Computed values

r2SCAN+rVV10 on rev-vdW-DF2 geometries predicts that an ordered monolayer of the phosphonic acid C11H25O3P (R-PO(OH)2 → RPO3H* + ½ H2, R = undecyl) on pristine (111) facet of Ir (packing density 3.93 molecules/nm², 1 per supercell) (remark: not checked against measurements) has a work function of the uncoated surface of 5.63 eV.

optB88-vdW on rev-vdW-DF2 geometries predicts that an ordered monolayer of the phosphonic acid C10H6F17O3P (R-PO(OH)2 → RPO3* + H2, R = 1H,1H,2H,2H-perfluorodecyl) on pristine (111) facet of Al (packing density 3.63 molecules/nm², 1 per supercell) (remark: not checked against measurements; noisy by about 0.05 eV) has a work function of the uncoated surface of 4.23 eV.